| compound | symmetry | system | method | remark | result |
|---|---|---|---|---|---|
| KCr3O8 | C2/m | - | r2SCAN+U | - | high-frequency edge of the phonon DOS 1039 cm^-1; frequency of the uppermost LO branch as q → 0 1036 cm^-1 |
| KHSeO3 | P-1 | holes | HSE06 + SOC | - | (PF/τ)_max (300 K) 12 ×10¹⁰ W/(m K² s); (PF/τ)_max (600 K) 17 ×10¹⁰ W/(m K² s); (PF/τ)_max (900 K) 17 ×10¹⁰ W/(m K² s) |
| cubic silver thiophosphate (Ag3PS4) | P-43n | - | DFT-r2SCAN | has imaginary modes | static dielectric constant κ 13 |
| Ag6MgF8 | R-3 | holes | HSE06 + SOC | The holes are so heavy that they may hop rather than move in bands, which the calculation assumes | (PF/τ)_max (300 K) 4.8 ×10¹⁰ W/(m K² s); (PF/τ)_max (600 K) 4.7 ×10¹⁰ W/(m K² s); (PF/τ)_max (900 K) 4.5 ×10¹⁰ W/(m K² s) |
| defect stannite ZnGa2Se4 | I-42m | at 300 K | DFT-r2SCAN | - | frequency at 50% cumulative lattice thermal conductivity for 100 nm grains 55 cm^-1; frequency at 90% cumulative lattice thermal conductivity for 100 nm grains 104 cm^-1 |
| cubic Cs2SrPuO6 | Fm-3m | at 300 K | DFT-r2SCAN | - | frequency below which phonons contribute 50% of κ_L 46 cm^-1; frequency below which phonons contribute 90% of κ_L 298 cm^-1 |
| rhombohedral ordered In0.5Ga2.5As2 | R3m | - | HSE06 + SOC | - | undoped electrical conductivity over relaxation time at 300 K 200 ×10¹⁸ per Ω m s; undoped electrical conductivity over relaxation time at 600 K 210 ×10¹⁸ per Ω m s; undoped electrical conductivity over relaxation time at 900 K 210 ×10¹⁸ per Ω m s |
| hexagonal Ta3AlC2 | P63/mmc | - | DFT-r2SCAN | - | phonon free energy at 50 K 63 meV/atom; phonon free energy at 100 K 61 meV/atom; phonon free energy at 200 K 50 meV/atom; phonon free energy at 298 K 31 meV/atom; phonon free energy at 600 K -64 meV/atom; phonon free energy at 1000 K -244 meV/atom |